Calculations on a rhodium dopant on an indium site (Rh(In)) in c-indium(III) oxide (charge +1, spin 1/2, on the In site with 6 O at a mean 2.18 Å, about Ci symmetry, nucleus: In with 6 O at 2.13 to 2.24 Å, 3.34 Å from the atom with the most spin, mean of 2 alike) with r2SCAN on HSE06 geometries (remark: the isotropic part lacks core polarization) yield a ¹¹⁵In isotropic hyperfine constant of -18.9 MHz and an axial hyperfine parameter b for indium-115 (with A∥ = a + 2b) of 0.30 MHz.